Computed values

DFT-r2SCAN run on beta-Nb2C (space group P-31m), dilute Zr solute finished: heat of solution of Zr on Nb's site = -0.07 eV, heat of solution of Zr on Nb's site at saturation = 0.51 eV, change of volume by one atom of Zr on Nb's site = 3.8 Å³